First-principles data

Compound & Symmetry & Case & Functional & Result \\
\hline
WCo4Cu & F-43m & - & SevenNet-l3i5 (machine-learned potential) & lowest ω$_{opt}$(Γ) (< 0 if imaginary) 33.32 cm^-1 \\
Co4 Cu1 & I4/m & - & MACE-MPA-0 (machine-learned potential) & lowest ω$_{opt}$(Γ) (< 0 if imaginary) 161.6 cm^-1 \\
Ag7 Al2 Au1 Sb1 & Cm & - & MACE-MPA-0 (machine-learned potential) & lowest ω$_{opt}$(Γ) (< 0 if imaginary) 44.47 cm^-1 \\
Al5 Cu1 Fe4 & P4/mmm & - & EAM (force field) & lowest ω$_{opt}$(Γ) (< 0 if imaginary) 73.06 cm^-1 \\
Ag7 Pb1 & Fm$\bar{3}$m & - & vdW-DF-C09 & lowest ω$_{opt}$(Γ) (< 0 if imaginary) 57.71 cm^-1 \\
Ge2 Ni1 Pt2 V1 & P$\bar{4}$m2 & - & MACE-MPA-0 (machine-learned potential) & lowest ω$_{opt}$(Γ) (< 0 if imaginary) 49.97 cm^-1 \\
C$_7$H$_7$N$_5$O$_2$S & P$\bar{1}$ & at 3 GPa & r2SCAN+D3(BJ) & lowest ω$_{opt}$(Γ) (< 0 if imaginary) 63.13 cm^-1 \\
Cr1 F6 Rh1 & P$\bar{3}$1c & - & MACE-MPA-0 (machine-learned potential) & lowest ω$_{opt}$(Γ) (< 0 if imaginary) 110.2 cm^-1 \\
Al7 Mg1 Sr2 & P$\bar{4}$m2 & - & DFT (r2SCAN) & lowest ω$_{opt}$(Γ) (< 0 if imaginary) 59.73 cm^-1 \\
Ca5 Mn1 Se6 & C2/m & - & MACE-MPA-0 (machine-learned potential) & lowest ω$_{opt}$(Γ) (< 0 if imaginary) 54.04 cm^-1 \\
Ag3 Al3 Ni1 & R3m & - & EAM (force field) & lowest ω$_{opt}$(Γ) (< 0 if imaginary) 33.89 cm^-1 \\
Zr2CrMnFe2 & Cmcm & - & PET-OMat-S (machine-learned potential) & lowest ω$_{opt}$(Γ) (< 0 if imaginary) 81.03 cm^-1 \\
Al3 As1 P2 & P3m1 & - & DFT-PBEsol & lowest ω$_{opt}$(Γ) (< 0 if imaginary) 74.32 cm^-1; average electronic part of the relative permittivity 8.702; polarization-averaged long-wavelength refractive index 2.950; Δn (n$_e$ − n$_o$) -0.001 \\
Co3 Fe1 Pd3 & Imm2 & - & MACE-MPA-0 (machine-learned potential) & lowest ω$_{opt}$(Γ) (< 0 if imaginary) 63.56 cm^-1 \\
Ag1 Al1 Ge1 Se4 & I$\bar{4}$ & - & DFT (r2SCAN) & lowest ω$_{opt}$(Γ) (< 0 if imaginary) 49.28 cm^-1 \\
Ga3 Mg1 Rh4 & Cmmm & - & PET-OMAD-S (machine-learned potential) & lowest ω$_{opt}$(Γ) (< 0 if imaginary) 122.9 cm^-1 \\